Computed values

| Compound | Space group | Theory | Colour CIELAB (L*) | Colour CIELAB (a*) | Colour CIELAB (b*) | Colour CIELAB (C*) |
|---|---|---|---|---|---|---|
| SrZn2Al4 | #65 | r2SCAN meta-GGA | 87 | 0.00 | -1 | 1 |